Computed values

1. V_O near the a-SiO₂/β-Ga₂O₃(2̄01) interface, 6.1 Å into the β-Ga₂O₃ layer from interface 1, site with 4 gallium neighbours: DFT-HSE06 (remark: one site in one model; a metastable level; this method missed its lab check) ε(+1/0) − E_VBM(β-Ga₂O₃) 2.80 eV, transition level below conduction band of β-Ga2O3 (+1/0) 1.39 eV, +1/0 CTL referenced to the VBM of amorphous SiO₂ 3.62 eV, trap depth below the conduction band of amorphous SiO₂, +1/0 transition 3.85 eV